1. InGaZnO4 (amorphous), O atom (neighbours Ga at 1.85 Å (which has 4 O), In at 2.18 Å (6 O), In at 2.26 Å (6 O), In at 2.64 Å (4 O); 2.97 Å from the defect) at an O vacancy (charge +1; the missing O was bonded to 2 In and 1 Ga; nearest metals In at 1.9 Å, In at 2.0 Å, Ga at 2.6 Å, Ga at 2.7 Å and In at 3.5 Å): HSE06 on r²SCAN geometries (remark: a learned potential made the glass) atomic s spin population ρs in the PAW sphere 0.005 electrons, p component of the local spin magnetization in the PAW sphere 0.034 electrons